Simulation summary

At the r2SCAN+rVV10 level, the etch step *ReF + *F → ReF2(g) (the Re is an adatom, and takes F from the terrace) on Re(0001) + 1.0 F nm⁻² (terrace) (cell area 1.05 nm²) shows a r(Re-F) at the TS, bond formed of 2.24 Å, a Re–F separation at the saddle point (shortest of 3 bonds broken in the reaction) of 2.11 Å, a length of the longest of 3 scissile Re-F bonds in the transition-state geometry of 3.82 Å and a lower bound on the imaginary frequency of the first-order saddle point of 85 cm-1.

At the RPBE level, diffusive transport of boron along the Σ3[1-10](111) symmetric tilt GB in molybdenum (bcc) (remark: the same calculation in r2SCAN missed its lab check) shows a Q along [1-10] (formation + migration) of 1.75 eV, a Q along [11-2] (formation + migration) of 1.79 eV, an activation energy difference relative to bulk diffusion, along the easiest direction of 0.54 eV and an effective boundary activation energy with segregation, Q_gb + E_seg, minus the bulk activation energy (lowest-Q direction) of -1.98 eV.

At the ωB97M-V/C-PCM//B3LYP-D4 level, the aqueous cleavage of the Si-O bond of Si(CH3)3-OSi(OH)3 (a cluster model of a silylated oxide or low-k film) by NH3 (microsolvated by 3 additional H2O, c(etchant) = 1 mol/L, direct path without an adduct) (remark: this method missed its lab check) shows a ΔG‡ at 25 °C (maximum rise in G from the reactants or any prior minimum) of 124.1 kJ/mol and a base-10 logarithm of the per-bond Eyring rate in s⁻¹ at 25 °C and an etchant concentration of 1 mol L⁻¹ of -9.0.

According to r2SCAN, an In atom (bonded to 6 O; 3.53 Å from the defect) at an O vacancy holding two H (charge 0; as two H on metals; the missing O was bonded to 2 In, 1 Ga and 1 Zn; nearest metals Ga at 1.8 Å, In at 2.2 Å, In at 2.3 Å, Zn at 2.3 Å and In at 3.6 Å) in a-InGaZnO4 model prepared by cooling at 270 K/ps (remark: such values missed their lab check, which had only other elements; a learned potential made the glass) has a QCC C_Q for In-115 of -222 MHz and a quadrupolar asymmetry of 0.60.